N on O's site in hexagonal La2O3 in P-3m1 (net spin 2 μB at charge +3 and 1 μB at charge +2) was studied in r2SCAN (remark: one charge is never the lowest (negative U); this method missed its lab check), where its (3+/2+) level relative to the valence band maximum equals 0.88 eV and its (3+/2+) level's depth below the conduction band minimum equals 3.34 eV.

the gas-phase abstraction Zn(C2H5)2 + NH2 → Zn(C2H4)(C2H5) + NH3 was studied in ωB97X-D3(BJ), where its C–H interatomic distance for the bond that reacts in the first reactant equals 1.10 Å, its Mayer bond order (MBO) of the reactive C–H bond in the first reactant equals 0.98, its atomic charge of Zn in the first reactant from Hirshfeld population analysis equals 0.48 e and its net atomic charge on the first reactant's reaction-site C from Hirshfeld population analysis equals -0.14 e.

RuAl (CsCl prototype), Σ5 (310)[001] symmetric tilt GB, Sn on Ru site (Γ = 1/0.84 atoms/nm²) was studied in r2SCAN (remark: not checked against measurements), where its ΔE_seg for the lowest-energy segregation site, bulk RuAl substitutional reference (negative = attractive) equals -0.87 eV.

Within HSE06 on r2SCAN+rVV10 geometries, layered hexagonal AlN co-doped with 16.7 cat% Zn and 16.7 cat% Hf, held flat (epitaxially strained to the (0001) plane of the wurtzite phase at -1% biaxial strain, single Al32Zn8Hf8N48 SQS) (remark: not checked against measurements) is found to have a valence band maximum relative to that of the wurtzite film, aligned at the anions of 0.51 eV and an energy of the lowest unoccupied state measured from the wurtzite film's, with the anions as the common reference of -0.30 eV.

Within PBEsol ΔSCF on r2SCAN+rVV10 geometries, a surface Co atom (bonded to 9 Co, and to Cl and Ta of the adsorbate; 0.1 Å above the adsorbate-free surface's top heavy atom; one of 2 alike) beside intact adsorbed TaCl5 on clean (0001) surface of cobalt (adsorbed at a surface density of 1.19 × 10¹⁴ per cm²) (remark: its lab check passed, but had no case like this; its calibration, in a metal, may not carry over; about the mean of a spin-split line) is found to have an EB(Co 2p3/2) (EF = 0, calibrated to one experimental line) of 778.22 eV.

Within r2SCAN, Sb on Mo's site in amorphous MoN (mean over sites) (remark: a learned potential made the glass) is found to have a net Bader charge of Sb of 0.98 e, a Sb Bader volume of 16.4 Å³, a μ(Sb) of 0 μB and a distance from Sb to its nearest neighbor of 2.17 Å.

the reaction Ni(CH2CHCH2)2* → Ni(CH2CHCH2)* + CH2CHCH2* on Ni-terminated δ-Ni2Si(100) (axes b < a < c) precovered with 4.8 I per nm² (slab area 1.05 × 10⁻¹⁴ cm² per cell) was studied in harmonic transition-state theory on RPBE//rev-vdW-DF2 (remark: close to its periodic image, so may depend on the cell's size; the layer rearranges into a higher form than its reference, and a lower one may exist; may be too fast, as any rise to the separated fragments isn't counted; the reactant is unbound in this method, so this means little), where its log10 k_fwd (s⁻¹) at 200 °C equals 4.1, its log10 k_fwd (s⁻¹) at 300 °C equals 5.4 and its log10 k_fwd (s⁻¹) at 400 °C equals 6.4.

Within HSE06, Cl on Te's site next to a vacancy of Cd in zinc-blende CdTe in F-43m (in its lowest form at each charge) (remark: not checked against measurements) is found to have a V_rel (q = -1, EF = VBM) of -28.2 Å³, a relaxation volume in charge state -1 with the Fermi level at the conduction band minimum of -41.9 Å³, a strain derivative of the defect formation energy, dE_f/dε, for biaxial tension in the (001) plane, q = -1, EF at the VBM of 49 meV/%, a rate of change of the formation energy with uniaxial-stress tensile strain along [110], q = -1, Fermi energy at the valence band edge, lowest value over orientations of 16 meV/% and a max ∂E_form/∂ε for [110] uniaxial stress, tension positive, maximum taken over orientations, charge state q = -1, εF = VBM of 33 meV/%.

the reactant complex of the gas-phase oxidative addition Ru(Me-amd)2(CO) + Si2H6 → Ru(Me-amd)2(SiH3)2(CO) (singlet; Me-amd: N,N'-dimethylacetamidinate) was studied in ωB97X-D3(BJ), where its length of the Si-Si bond cleaved in the reaction equals 2.33 Å, its Mayer index for the Si–Si bond that undergoes scission equals 0.94, its Ru–Si bond length (shorter bond formed by the reaction) equals 2.43 Å, its Ru–Si bond order (Mayer) for the shorter of the bonds formed in the reaction equals 0.65, its Ru–Si distance for the longer bond formed in the reaction equals 3.91 Å and its Ru-Si Mayer index, longer of the reaction's new bonds equals 0.00.

Within ωB97M-V/SMD//B3LYP-D4, the third transition state for Hf–O bond cleavage in Hf(OH)3-OHf(OH)3 (HfO2 cluster model) by HF in water (1 further explicit water, etchant at 1 mol/L, a path on which the metal first binds the new group; at this point: Hf-O breaks) is found to have a bond order (Wiberg) of the Hf–O linkage to the departing fragment of 0.06, an IAO partial charge of the central Hf of 1.93 e and an IAO partial charge of the leaving oxygen atom of -0.86 e.

An O atom (bonded to 1 In, 1 Ga and 2 Zn; 3.17 Å from the defect) at interstitial H (charge -1; as a hydroxyl; nearest metals In at 2.4 Å, In at 2.6 Å, Zn at 2.6 Å, Zn at 2.8 Å and Ga at 2.9 Å) in a-InGaZnO4 cooled at a rate of 270 × 10¹² K/s was studied in HSE06 on r2SCAN geometries (remark: such values missed their lab check; a learned potential made the glass; it may ionize in a larger cell; metals trap two of the electrons, and in HSE06 such forms are almost never as stable as charge +1; includes a lasting rearrangement of the glass), where its ¹⁷O NMR quadrupolar coupling parameter C_Q equals -3.42 MHz.

A Mg atom occupying a Hf lattice site neighboring a Sn atom occupying a Hf lattice site in m-HfO2 (energetically preferred configuration in each charge state) was studied in r2SCAN (remark: not checked against measurements), where its lowest principal value of the elastic dipole tensor for q = -2, EF = E_VBM (positive = expansive) equals -4.4 eV, its P2 (principal elastic dipole components ordered P1 ≤ P2 ≤ P3, positive = expansive), q = -2, EF = E_VBM equals 2.0 eV and its P1 in the -2 charge state for EF = Ev (elastic dipole principal values ordered P1 ≥ P2 ≥ P3, positive for dilatation of the crystal) equals 9.2 eV.

restructured clean m-ZrO2(001) after substituting 2 Cl for each of 5.6 O atoms per nm² (periodic surface cell, 1.07 nm² in area) was studied in r2SCAN+rVV10 (remark: a rebuilt layer, which a real surface needn't reach), where its initial mean Bader charge on lifted surface Zr with 6 bonds to added Cl equals 2.61 e, its mean Bader charge of lifted surface Zr bonded to 6 Cl from the added atoms, after modification equals 2.47 e, its average pre-modification Zr–O bond distance over the unbroken backbonds of lifted surface Zr coordinated to 6 added Cl equals 2.022 Å and its average length of the intact Zr–O back bonds after surface modification (lifted surface Zr bonded to 6 added Cl) equals 2.027 Å.

Within r2SCAN with a full core hole, an O atom (neighbours Zn at 2.06 Å (which has 6 O), In at 2.10 Å (5 O), Zn at 2.11 Å (5 O), In at 2.37 Å (6 O)) in amorphous In-Ga-Zn oxide (In:Ga:Zn = 2:1:3) (defect-free, quenched sample 2, 1 eV broadening, energy scale calibrated to ZnO's measured peak) (remark: not checked against measurements; a learned potential made the glass) is found to have a X-ray absorption cross-section σ at O K-edge peak 1 of 2 of 0.89 Mb and an O K-edge XAS peak cross-section (peak 2 of 2) of 0.65 Mb.

Within RPBE+D4, Pd at the coincidence interface of Cu(111) with two sheets of graphene (one solute atom per 0.66 nm², matched at 12:13 surface cells, rotated by 16.1°, graphene strained by -1.5% and -1.5%) (remark: the same calculation in r2SCAN missed its lab check; an idealized interface, with no sites tried inside the graphene) is found to have a segregation-induced change in the ideal work of separation per solute atom left on the graphene side (Rice-Wang, negative = embrittling) of 3.22 eV.

a Rh monomer on W(100) was studied in transition-state theory on RPBE with r2SCAN+rVV10's prefactor (remark: the same calculation in r2SCAN+rVV10 missed its lab check on barriers; the prefactor is assumed, and may be tenfold off), where its kex per path, adatom ↔ surface atom (T = 25 °C) equals 1.5e-12 s⁻¹, its kex per path, adatom ↔ surface atom (T = 100 °C) equals 1.1e-07 s⁻¹, its kex per path, adatom ↔ surface atom (T = 250 °C) equals 0.035 s⁻¹ and its kex per path, adatom ↔ surface atom (T = 400 °C) equals 40 s⁻¹.

Within r2SCAN, Se replacing Ge at the 90° Lomer dislocation in Ge in Fd-3m (Burgers vector 1/2⟨110⟩, line along ⟨110⟩, glide plane (001), core structure: 5/7 ring, one defect per 16.1 Å of line) (remark: the crystal between the cell's cores is strongly sheared) is found to have a distance between Se and its closest neighboring atom at the core, charge +2 of 2.47 Å, a q_Löwdin(Se) at the dislocation core, defect charge q = +2 of 0.13 e, a distance of the lowest-energy site from the dislocation core centre, charge state +2 of 4.6 Å and a ΔV/V (Voronoi) of its most favorable site in the clean core (q = +2) of -10.7 %.

The reaction O-H* + TiCl4 → O-TiCl3* + HCl (first ligand exchange) on amorphous Al2O3 with 7.2 OH per nm² (1.11 nm² cell) was studied in r2SCAN+rVV10 (remark: one patch of a glass that a learned potential made; other bonds change too), where its Ti-O bond length of the newly formed bond in the product equals 1.70 Å.

An Al atom occupying a Hf lattice site neighboring an Al atom occupying a Hf lattice site in ordered Hf0.5Zr0.5O2 in Pc (polar orthorhombic phase, Hf and Zr in alternate (001) planes, charge -1, spin 1/2, about C1 symmetry, nucleus: Zr with 7 O at 2.05 to 2.35 Å, 3.52 Å from the atom with the most spin) was studied in HSE06 (remark: this charge is never the stable one; the isotropic part lacks core polarization), where its b(⁹¹Zr) (axial hf coupling, A∥ = a + 2b) equals -0.33 MHz.

Within ωB97M-V/SMD//B3LYP-D4, the aqueous cleavage of the Si-O bond of Si(OH)3-OPO(OH)2 (a cluster model of phosphosilicate glass) by HO2⁻ (keeping its O-O bond) (associative attack at 1 molar etchant, with 3 more water molecules included explicitly) (remark: this method missed its lab check) is found to have a complexation free energy at 25 °C (reactant complex minus separated reactants) of -90.7 kJ mol⁻¹, a ΔG‡(TS1) relative to separated reactants (Si–O formation + 2 H transfers, 25 °C) of -26.6 kJ mol⁻¹, a ΔG(INT) vs. separated reactants (adduct, 25 °C) of -55.4 kJ mol⁻¹, a ΔG of TS2 vs. separated reactants (Si–O cleavage, 25 °C) of -42.7 kJ mol⁻¹ and a G_rel of the product complex (25 °C, reference: infinitely separated reactants) of -71.8 kJ mol⁻¹.

Within r2SCAN+rVV10//rev-vdW-DF2, CHCHNH2(a) → CHCHNH(a) + H(a) on CoSi2(110)-Co/Si (remark: the same calculation in rev-vdW-DF2 missed its lab check) is found to have a barrier height from the adsorbed reactant to the transition state of 1.09 eV.

The ligand transfer F* + MoO2Cl2 → Cl* + MoO2FCl, which hands Cl to a top La atom (originally bonded to 9 F) on LaF3(0001) (periodic surface cell, 1.33 nm² in area) was studied in r2SCAN+rVV10 (remark: this method missed its lab check on barriers; a higher saddle may lie on the way; a lower path may exist; a more strongly bound state lies off this path; other bonds change too), where its overall barrier height with desorption, max(Ej − Ei) for state j after state i equals 1.33 eV.

The reaction Sc* + 3 F* + 3 CF3COOH(g) → Sc vacancy + Sc(CF3COO)3(g) + 3 HF(g) at a top Sc atom (originally bonded to 5 F) on fivefold site of ScF3(100) (periodic surface cell, 1.62 nm² in area) was studied in RPBE//r2SCAN+rVV10 (remark: r2SCAN+rVV10 missed its lab check on which materials etch; includes a rearrangement of the surface; the vacancy's form may be peculiar to r2SCAN+rVV10), where its energy change of the overall reaction per etched atom equals 4.86 eV.

Within rev-vdW-DF2, H adsorbed as a single atom on NiAl(110) with Al/Ni termination and 6.4 NH units per nm² preadsorbed (slab area 0.94 × 10⁻¹⁴ cm² per cell) (remark: this method missed its lab check on clean surfaces) is found to have a H2(g)-referenced formation energy of -0.37 eV and a shift in adsorption energy vs. the clean surface (positive if weaker) of -0.07 eV.

Within PBEsol, the band of the bend of OH bonded to Si (the highest in wavenumber of 3 such; one mode per cell) at the reacting site after the step (O)2Hf(NEtMe)2* + H2O → (O)2Hf(NEtMe)(OH)* + HNEtMe (earlier: Hf(NEtMe)4 binds at O-H and loses NEtMe as HNEtMe, then the grafted group loses NEtMe as HNEtMe to another O-H) on amorphous SiO2 with 4.1 OH/nm² (computational cell 1.5 nm² in area) (remark: not checked against measurements; one small patch, and a learned potential made the glass; the product may have lower forms; rough, from few k-points) is found to have an integrated IR absorption intensity per cell, summed over both in-plane polarisations of 110 km/mol.

dissociation of adsorbed Ir(hfac)(CO)2 into adsorbed Ir(CF3C(O)CC(CF3)O)(CO)2 and adsorbed H on Ir(211) carrying 7.7 preadsorbed NH per nm² (1.82 nm² cell, hfac: hexafluoroacetylacetonate) was studied in rev-vdW-DF2 (remark: this method missed its lab check on clean surfaces' barriers; the barrier may be far too high, as the path may not begin at the reactant's lowest pose), where its transition-state energy referenced to the vapor-phase reactant equals -0.16 eV.

the protolytic elimination of HCl from Ta(CH3)3(NH2)Cl + NH3 to form Ta(CH3)3(NH2)2 in the gas phase was studied in ωB97M-V//ωB97X-D3(BJ) (remark: this method missed its lab check on transition metals' reaction enthalpies), where its ΔH of reaction at 298 K equals 86.0 kJ mol⁻¹, its reaction Gibbs energy ΔrG at 100 °C and 1 bar equals 93.7 kJ mol⁻¹, its reaction Gibbs energy ΔrG at 200 °C and 1 bar equals 95.3 kJ mol⁻¹, its reaction Gibbs energy ΔrG at 300 °C and 1 bar equals 96.5 kJ mol⁻¹ and its reaction Gibbs energy ΔrG at 400 °C and 1 bar equals 97.6 kJ mol⁻¹.

A Sc atom occupying a Ti lattice site in intermetallic TiAl3 in I4/mmm was studied in r2SCAN (remark: not checked against measurements), where its dissolution energy of Sc with elemental bulk Sc and Ti as reference states equals 0.37 eV.

Within r2SCAN, cubic BN (F-43m) doped with Si on 3.12% of the B sites (2.7×10²¹ cm⁻³) (neutral dopants arranged periodically, cell fixed to the undoped r2SCAN cell) (remark: not checked against measurements) is found to have a SOC-induced change in EF − E_CBM (undoped host, rigid-band approximation, same electron concentration) of 0.000 eV.

near-interfacial oxygen vacancy in the Al2SiO5/GaN(0001) system (5.0 Å into the amorphous Al2SiO5 from interface 1, the Ga face, (0001), of GaN against Al2SiO5, at a site bonded to 2 Al + 1 Si, Fermi level at the VBM of GaN, against O2 molecules) was studied in HISS (remark: one site in one model; not checked against measurements), where its formation energy of the defect with charge q = +1 equals 3.72 eV and its formation energy of the defect with charge q = 0 equals 6.17 eV.

Within LAK on r2SCAN geometries, a Zn atom (bonded to 4 O; 3.98 Å from the defect) at interstitial H (charge -1; as a hydroxyl; nearest metals Zn at 2.2 Å, In at 2.4 Å, In at 2.5 Å, In at 2.7 Å and In at 3.1 Å) in amorphous oxide of In and Zn in the atomic ratio 5:1 (remark: such values missed their lab check; a learned potential made the glass; the structure isn't a minimum in HSE06; it may ionize in a larger cell; metals trap two of the electrons, and in HSE06 such forms are almost never as stable as charge +1; includes a lasting rearrangement of the glass) is found to have a C_Q(⁶⁷Zn) of 18.6 MHz.

Within HSE06, a C atom occupying a N lattice site in wurtzite InN in P6_3mc (uncharged, spin magnetic moment 1 μB) (remark: rough, as its electronic state depends on the k-points) is found to have a C–In distance (4th nearest In atom) of 2.21 Å and a k_stretch(C–In) for the 4th nearest In of 4.3 eV/Å².